Calculated properties

We ran HSE06-D3(BJ)//r2SCAN+rVV10 on the etch step (*O)SiF3 + Cl2(g) → *OCl + SiClF3(g) (Cl2 breaking the last Si-O back bond; once the site has reacted with 1 HF) on α-quartz SiO2(0001) with 9.7 geminal silanols per nm² (1.44 nm² cell) (remark: not checked against measurements) and found that its reactant adsorption energy (negative if bound) is -0.21 eV, its ΔE (separated reactants → separated products) is 1.59 eV, its ΔE_rxn from isolated reactants to adsorbed products (before desorption) is 1.16 eV and its E_des of the gaseous product is 0.43 eV.
We ran r2SCAN on PBEsol geometries on random vacancies on the Al sublattice of tetragonal titanium trialuminide (I4/mmm) (DO22 structure, 6.2 defects/100 lattice sites = 8% of Al positions) and found that its rough proportion of the projected density of states (PDOS) at the Fermi energy due to titanium is 87 % and its rough proportion of the projected density of states (PDOS) at the Fermi energy due to aluminum is 13 %.
When the reaction H2* → 2 H* on Si-terminated ZrSi2(021) (axes c < a < b) is calculated with rev-vdW-DF2, the H–H separation in the transition state of the bond undergoing scission is 1.20 angstrom, the magnitude of the imaginary vibrational wavenumber at the saddle point, slab kept rigid is 1205 cm⁻¹, the net Bader charge of the adsorbate at the transition state is -0.48 e and the ΔZPE‡ (forward) is -0.12 eV.
When orthorhombic HfRuSi (Ima2) (relaxed using the r2SCAN functional, c the shortest axis and b the longest) is calculated with HSE06 + Boltzmann transport with a constant mean free path (remark: the same calculation in r2SCAN missed its lab check; so anisotropic that a polycrystal's value can lie far from the mean), the Hall carrier concentration nH at 295 K (from the magnitude of the mean RH) is 1.44 ×10²² cm⁻³ and the 295 K Hall mobility per nm of MFP is 1.24 cm2/V·s.
We ran B3LYP-D4/C-PCM on the second transition state in the aqueous cleavage of the Sn-N bond of Sn(OH)3-NHSn(OH)3 (a cluster model of the oxidised surface of a nitride of Sn) by H2O2 (keeping its O-O bond) (3 further explicit waters, etchant at 1 mol/L, a path on which the metal first binds the new group; at this point: Sn-N breaks) and found that its Sn-N bond distance (bond to the leaving group) is 3.286 angstrom and its imaginary-mode frequency νi (magnitude) is 98 cm⁻¹.
When ZrO2 in the antipolar Pbca structure, dual-substituted on the cation sublattice with 3.12% Ca and 3.12% Mo (stress-free, Zr30CaMoO64 SQS supercell, one configuration) is calculated with r2SCAN+rVV10, the mean qB(Ca) is 1.58 e, the mean qB(Zr) is 2.69 e, the mean qB(Mo) is 2.85 e and the mean qB(O) is -1.33 e.
When the NH-decorated oxygen vacancy close to the a-SiO2/a-InGaZnO4 interface in model 2 (d_int = 5.7 Å (in a-SiO2, from interface #2)) is calculated with HISS (remark: one site in one model; not checked against measurements), the binding energy (positive if bound) relative to a free NH radical, charge 0 before and after is 7.21 eV, the NH binding energy referenced to the free radical (EF at the valence band edge EV of amorphous InGaZnO4, positive if favorable) is 1.06 eV, the E_bind relative to a free NH radical (EF = EV + Eg/2 in amorphous InGaZnO4, positive if exothermic) is 4.61 eV and the Eb(NH) (free-radical reference, EF = E_CBM of a-InGaZnO4, positive if bound) is 7.21 eV.
We ran r2SCAN+rVV10 on a surface O atom (bonded to H and Hf, and to Hf of the adsorbate; donating an H bond to O; level with the adsorbate-free surface's top heavy atom) beside intact adsorbed HfCp(NMe2)3 on amorphous HfO2 with 6.7 OH groups/nm² (surface coverage 0.84 nm⁻²) (remark: one small patch, and a learned potential made the glass; at best metastable, as a reacted form is lower; a bond of the surface opens) and found that its oxygen–hydrogen bond length is 1.00 angstrom, its oxygen–hafnium bond length is 2.08 angstrom, its oxygen–hafnium bond distance to the adsorbate is 2.14 angstrom and its H···O distance of the donated hydrogen bond is 1.59 angstrom.
When gaseous In(SH) (name: (sulfanyl)indium) is calculated with binary-encounter-Bethe (BEB) theory on Hartree-Fock orbitals with an ωB97M-V threshold (remark: not checked against measurements), the maximum of the total ionization cross section σ_ion(E) for electron collisions is 8.78 Å² and the incident electron energy at maximum ionization cross section is 60 eV.
When Ni on Ge's site in GeSi3 (P-4m2) (an ordered alloy) is calculated with DFT (r2SCAN) (remark: this charge state isn't settled), the shortest Ni–Si separation, defect charge 0 is 2.23 angstrom and the off-center displacement of Ni (charge state 0) is 0.06 angstrom.
When the gas-phase dissociative electron attachment e⁻ + InMe(NCO) → In(NCO) + CH3⁻ is calculated with ωB97M-V//ωB97X-D3(BJ) (remark: not checked against measurements), the thermodynamic threshold (T = 0 K) is 0.61 eV.
When a substitutional Pt impurity at the Al site in monoclinic GaAl7N8 (Cm) (ordered-alloy cell, site 2a, N coordination number 4, mean interatomic distance to these N atoms 1.90 Å) is calculated with r2SCAN with HSE06 band edges (remark: a charge may not be stable), the upper limit of the stable charge-state range is 3 e.
We ran DFT (PBEsol) on (Sc, F) co-substituted perovskite CaTiO3 (1 Sc on Ti sites and 1 F on O sites per 8 formula units) (stress-free P1 cell, most stable ordering found, pseudocubic frame with a ≤ b ≤ c) (remark: not checked against measurements) and found that its unit cell parameter a is 3.812 angstrom, its lattice parameter b is 3.825 angstrom, its unit cell parameter c is 3.843 angstrom, its V per formula unit is 56.03 Å3, its mean octahedron–anion–octahedron bond angle is 152.2 degrees and its maximum absolute deviation of the lattice angles α, β, γ from 90° is 1.4 degrees.
When Tc in an interstitial position in c-elemental silicon (charge -1, spin 1, about Td symmetry, nucleus: Tc with 10 Si at 2.44 to 2.72 Å, part of the defect and with the most spin) is calculated with r2SCAN on HSE06 geometries (remark: sensitive to the k-mesh), the Voronoi atomic spin population ρ is 0.793 electrons.
We ran HSE06 on r2SCAN geometries on an O atom (bonded to 3 In; 2.66 Å from the defect) at interstitial H (charge +1; as a hydroxyl; nearest metals In at 2.6 Å, In at 2.7 Å, In at 2.7 Å, Zn at 2.7 Å and Zn at 3.6 Å) in low-density amorphous structure of InGaZnO4 at 5.24 grams per cubic centimetre (remark: such values missed their lab check; a learned potential made the glass) and found that its ¹⁷O C_Q is -5.25 MHz.
We ran DFT (r2SCAN) on an O atom (bonded to 3 Ga; 2.69 Å from the defect) at an O vacancy (charge 0; the missing O was bonded to 3 Ga; nearest metals Ga at 1.4 Å, Ga at 1.6 Å, Ga at 2.1 Å, Ga at 2.8 Å and Ga at 3.4 Å) in amorphous mixed oxide of indium, gallium and zinc in the atomic proportions 1:4:1 (remark: not checked against measurements; a learned potential made the glass; with the core hole its sign may differ) and found that its O 1s XPS binding energy shift (initial-state approximation) referenced to the mean of all O sites in the defect-free film is 0.68 eV and its ΔEB(O 1s, initial state) with respect to the same site in the defect-free cell is 0.17 eV.
When a single Al atom inserted into an amorphous SiN:H network with 20 at.% H (EF = Eg/2 above the VBM) is calculated with HSE06 on r2SCAN geometries (remark: not checked against measurements; the glass is a bond-switching model; the guest binds to a flaw of the glass in some cells), the lowest-energy charge state is 1 e.
We ran HSE06 on r2SCAN geometries on a Ga atom (bonded to 4 O at 1.82 to 1.85 Å) in Ga2O3 (amorphous) (undefected host, quenched structure no. 3) (remark: such values missed their lab check; a learned potential made the glass; the sign means little, as η is near 1) and found that its gallium-71 quadrupolar coupling C_Q is -2.9 MHz.
We ran r2SCAN+rVV10 on rescaled rev-vdW-DF2 geometries on the Al_Pt defect 1.0 Å beneath the Si-terminated (011) surface of PtSi (lattice parameters b < a < c, Al moves off the lattice site on relaxation) (remark: the same calculation in rev-vdW-DF2 missed its lab check on pure metals) and found that its Al-for-Pt substitution energy vs. solid aluminum and platinum is 1.39 eV and its segregation energy relative to the equivalent site 4.0 Å below the surface (negative if this site is favored) is -0.62 eV.
We ran DFT (PBEsol) on the band of the antisymmetric N-H stretch of hydrogen-bonded NH2 bonded to Si (one mode per cell) at the reacting site after the step N-H* + Hf(NEtMe)4 → N-Hf(NEtMe)3* + HNEtMe on β-Si3N4(0001) with 6.0 NH2 and 6.0 NH per nm² (1.5 nm² cell) (remark: such values missed their lab check in r2SCAN+rVV10; the product may have lower forms) and found that its vibrational frequency in the harmonic approximation is 3448 cm⁻¹.
When Hf5NiSn3 (P63/mcm) (r2SCAN structure) is calculated with LAK + Boltzmann transport with a constant mean free path (remark: the same calculation in r2SCAN missed its lab check; a component's sign depends on the scattering that is assumed; so anisotropic that a polycrystal's value can lie far from the mean), the normal Hall coefficient at 295 K (low field along a, negative for n-type conduction) is -0.856 ×10⁻¹⁰ m³/C, the initial slope dρ_H/dB of the ordinary Hall resistivity at 295 K for B ∥ c (negative if electron-like) is -0.335 ×10⁻¹⁰ m³/C and the directional mean of the ordinary Hall coefficient for ωcτ ≪ 1 at 295 K (RH < 0 for electrons) is -0.682 ×10⁻¹⁰ m³/C.
We ran PBE0-D3(BJ)//ωB97X-D3(BJ) on the gas-phase ion-pair formation e⁻ + Mo(NMe2)2 → Mo(NMe2)⁺ + NMe2⁻ + e⁻ (remark: not checked against measurements) and found that its thermodynamic threshold (T = 0 K) is 8.78 eV.
We ran r2SCAN + Boltzmann transport with a constant mean free path on orthorhombic MoPt2 (Immm) (r2SCAN-relaxed structure, a < b < c) (remark: this method missed its lab check; the lattice has imaginary phonons at 295 K in one or more functionals; so anisotropic that a polycrystal's value can lie far from the mean) and found that its normal Hall coefficient at 295 K (low field along a, negative for n-type conduction) is 1.66 ×10⁻¹⁰ m³/C, its ordinary low-field Hall coefficient RH for B ∥ b at 295 K (negative for electrons) is 0.174 ×10⁻¹⁰ m³/C, its initial slope dρ_H/dB of the ordinary Hall resistivity at 295 K for B ∥ c (negative if electron-like) is 1.32 ×10⁻¹⁰ m³/C and its directional mean of the ordinary Hall coefficient for ωcτ ≪ 1 at 295 K (RH < 0 for electrons) is 1.05 ×10⁻¹⁰ m³/C.
When gas-phase negative ion formation via e⁻ + BrO2 → BrO + O⁻ is calculated with PBE0-D3(BJ)//ωB97X-D3(BJ) (remark: not checked against measurements), the thermodynamic threshold (T = 0 K) is 0.69 eV.
We ran r2SCAN-D4//ωB97X-D3(BJ) on the gas-phase dissociative ionization e⁻ + MoMeF5 → MoMeF4 + F⁺ + 2 e⁻ (remark: not checked against measurements) and found that its thermodynamic threshold (T = 0 K) is 21.16 eV.
When Re on Hf's site beside a vacancy of S in free-standing monolayer 1T-HfS2 is calculated with hybrid DFT (HSE06) (remark: not checked against measurements), the Eb for neutral defects (energy released on pairing) is 1.07 eV.
We ran r2SCAN+rVV10 on single V atom on freestanding 1T-HfS2 monolayer with two S vacancies at nearest sites on opposite faces (at the transition state for crossing the sheet) (remark: the spin state depends on the k-mesh) and found that its μ_V (Hirshfeld) is 2.85 μB and its total magnetization is 3 μB.
When boron segregated at the W(001)∥TiN(001) coincidence interface (1 solute per 0.80 nm², 8:9 surface unit cell match, twist angle 45°, TiN strain -0.2% and -0.2%) is calculated with RPBE (remark: the same calculation in r2SCAN missed its lab check; an idealized interface, with no sites tried inside the TiN), the solute-induced change in the work of separation per solute atom in the Rice-Wang model, solute on the TiN side after fracture (negative = embrittling) is 3.40 eV.
We ran B3LYP-D4/C-PCM on the first transition state in the aqueous cleavage of the Si-O bond of SiH2(OH)-OSiH3 (a cluster model of hydrogen silsesquioxane) by water (3 further explicit waters, in pure water, associative path; at this point: Si-O forms and 2 H transfers) and found that its Si-O bond distance (bond to the leaving group) is 1.792 angstrom, its imaginary-mode frequency νi (magnitude) is 711 cm⁻¹, its Si···O distance for the bond being formed is 1.830 angstrom and its ∠(forming bond, bond to LG) is 177 degrees.
When the reaction Rh(cod)Cp(g) + 1/9 (CH3)3CNH2(g) → Rh(s) + 5/6 cod(g) + 7/6 CpH(g) + 5/18 CH3CCH(g) + 1/9 HCN(g) (cod: 1,5-cyclooctadiene) is calculated with RPBE//rev-vdW-DF2 (remark: this method missed its lab check, putting depositions too far uphill), the electronic contribution to the reaction energy is 0.86 eV, the reaction free energy ΔG(T = 200 °C, pi = 1 bar for each gas) is -0.41 eV, the reaction free energy ΔG(T = 300 °C, pi = 1 bar for each gas) is -0.65 eV and the reaction free energy ΔG(T = 400 °C, pi = 1 bar for each gas) is -0.89 eV.
When a substitutional Ta impurity at the Al site in monoclinic ScAl7N8 (Cm) (ordered-alloy cell, site 2a, N coordination number 4, mean interatomic distance to these N atoms 1.91 Å) is calculated with DD-RSH-CAM (remark: spin-orbit coupling matters here, and is left out; less sure for a partly filled d or f shell), the (2+/+) charge transition level above the VBM is 3.76 eV, the (2+/+) charge transition level below the CBM is 2.26 eV, the (+/0) charge transition level above the VBM is 4.48 eV, the (+/0) charge transition level below the CBM is 1.54 eV, the (0/−) charge transition level above the VBM is 5.20 eV and the (0/−) charge transition level below the CBM is 0.81 eV.
We ran ωB97M-V/SMD//B3LYP-D4 on the aqueous cleavage of the Si-O bond of Si-OH at a corner of the cube Si8O12, whose other corners bear H (a cluster model of SiO2) by HF (3 further explicit waters, etchant at 1 mol/L, associative path) (remark: this method missed its lab check; the change with temperature is unreliable) and found that its activation free energy at 80 °C (largest rise from the reactants or any earlier minimum) is 55.0 kJ/mol and its common logarithm of the transition-state theory (TST) rate per bond per second in 1 molar etchant at 80 °C is 4.7.